{"compound": "H-covered Si(110) surface, apart from the reacting sites", "system": "reaction GeH3* → GeH* + H2(g) (elimination from an adsorbed fragment; the group's H leaves with one of its own H atoms) at two bonded surface atoms (Si-GeH3 and Si-H), surface cell area 1.25 nm²", "method": "ωB97M-V//r2SCAN+rVV10 with a CCSD(T) cluster correction", "remark": "not checked against measurements; a higher saddle may lie on the way; the saddle covers only part of the step; the surface rearranged as it relaxed", "E_act [eV]": 1.89, "reverse barrier from the adsorbed products [eV]": 0.49}